Relaxed structures from a DFT study of Mn on Ti's site in TiO2 (P42/mnm)

They can include metastable forms, forms that only their symmetry keeps from distorting, and reference structures, such as a clean host or a free molecule. Many lattices were held, and may come from another functional. Learned potentials proposed many of the starting structures, and made any amorphous part.

A supercell with the defect (1 Mn, 96 O and 47 Ti atoms, charge -2, net moment 5 μB), relaxed in HSE06:
144
Lattice="0 9.1924 8.8595 9.1924 0 -8.8595 0 9.1924 -8.8595" pbc="T T T"
O 7.78 7.779 -14.756
Ti 9.191 9.188 -14.76
O 8.306 5.495 -13.292
O 5.497 8.304 -13.292
O 8.296 10.09 -13.25
Ti 9.154 4.553 -11.818
O 7.785 7.784 -11.801
Ti 4.556 9.148 -11.811
O 6 10.602 -11.804
O 7.784 12.386 -11.804
Ti 6.894 11.475 -10.354
O 8.297 5.487 -10.33
Ti 6.901 6.892 -10.341
O 5.486 8.297 -10.33
O 3.703 10.081 -10.342
O 8.293 10.091 -10.321
O 5.492 12.893 -10.339
O 8.304 14.681 -10.343
O 7.8 3.171 -8.86
O 6.001 6.002 -8.86
O 3.172 7.801 -8.859
O 7.787 7.787 -8.86
Ti 4.615 9.213 -8.861
Ti 9.191 9.189 -8.859
O 5.989 10.596 -8.86
O 7.789 12.396 -8.859
Ti 4.598 13.787 -8.859
Ti 9.164 13.754 -8.86
Ti 6.953 2.253 -7.396
O 5.485 3.709 -7.377
O 3.709 5.483 -7.378
O 8.299 5.486 -7.388
Ti 2.246 6.942 -7.394
Ti 6.883 6.906 -7.377
O 5.487 8.296 -7.39
O 3.703 10.082 -7.377
O 8.293 10.091 -7.398
Ti 2.288 11.485 -7.4
Ti 6.902 11.48 -7.364
O 5.491 12.893 -7.38
O 8.302 14.682 -7.376
Ti 6.902 16.088 -7.403
O 8.247 0.947 -7.223
O 0.947 8.245 -7.224
Ti 4.6 4.597 -5.956
O 5.969 1.418 -5.881
O 3.192 3.192 -5.908
O 7.775 3.226 -5.881
Ti 9.156 4.568 -5.908
O 1.419 5.967 -5.882
O 6 6.001 -5.908
O 3.225 7.774 -5.882
O 7.784 7.784 -5.918
Ti 4.548 9.157 -5.9
O 1.414 10.605 -5.896
O 6 10.602 -5.915
O 3.199 12.392 -5.89
O 7.784 12.385 -5.916
Ti 4.594 13.785 -5.903
O 5.993 15.186 -5.889
O 8.296 10.09 -4.468
Ti 6.864 11.516 -4.46
Ti 2.32 16.06 -4.454
Ti 2.321 2.308 -4.409
Ti 6.873 2.327 -4.401
O 5.493 3.7 -4.423
O 3.7 5.493 -4.423
O 8.305 5.497 -4.427
Ti 2.323 6.864 -4.398
Ti 6.899 6.886 -4.416
O 0.898 8.294 -4.391
O 5.496 8.306 -4.426
O 3.697 10.079 -4.433
Ti 2.298 11.504 -4.441
O 0.888 12.888 -4.432
O 5.493 12.891 -4.437
O 3.701 14.684 -4.436
Ti 6.879 16.081 -4.445
O 3.2 3.199 -2.971
Ti 4.606 4.604 -2.956
O 5.994 5.992 -2.971
O 7.78 7.779 -2.964
Ti 0 9.19 -2.975
Ti 4.641 9.225 -2.96
O 5.968 10.61 -2.978
O 3.193 12.384 -2.952
O 7.774 12.417 -2.978
O 1.418 15.16 -2.979
O 6.001 15.193 -2.952
O 3.225 16.967 -2.979
O 1.41 5.999 -2.944
O 3.194 7.783 -2.944
O 1.409 10.6 -2.942
Ti 0.038 13.817 -2.949
Ti 4.591 13.79 -2.904
O 8.245 10.14 -1.635
O 0.946 17.438 -1.635
Ti 2.289 2.299 -1.451
O 0.891 3.702 -1.483
O 3.703 5.491 -1.479
Ti 2.295 6.902 -1.494
Ti 6.902 6.904 -1.455
O 0.9 8.294 -1.462
O 5.491 8.302 -1.483
O 3.706 10.088 -1.47
Ti 6.942 11.446 -1.462
Ti 2.306 11.478 -1.478
O 0.895 12.899 -1.471
O 5.485 12.9 -1.483
O 3.709 14.676 -1.483
Ti 2.239 16.136 -1.461
Mn -0.001 0.001 0.001
O 1.466 1.466 0
O 3.212 3.212 0
Ti 0.028 4.636 0.002
O 1.404 5.989 -0.001
O 5.982 5.98 0
O 7.727 7.726 0
O 3.205 7.788 0
Ti 4.574 9.174 0.003
O 1.406 10.598 0
O 6.021 10.584 0
O 3.192 12.384 -0.001
Ti 4.595 13.787 0
O 1.392 15.213 0.001
O 0.89 3.703 1.483
O 3.702 5.492 1.479
Ti 2.303 6.907 1.499
O 0.9 8.293 1.462
O 5.49 8.303 1.483
O 3.707 10.088 1.471
Ti 2.288 11.491 1.485
O 0.896 12.897 1.471
O 1.409 5.999 2.944
O 3.193 7.783 2.944
O 1.408 10.6 2.94
Ti 0.008 9.194 2.977
Ti 4.64 9.237 2.953
Ti 0.035 13.827 2.96
O 0.899 8.295 4.39
O 3.697 10.081 4.432
O 0.888 12.889 4.433
Ti 0.001 9.205 5.903
O 1.414 10.606 5.896
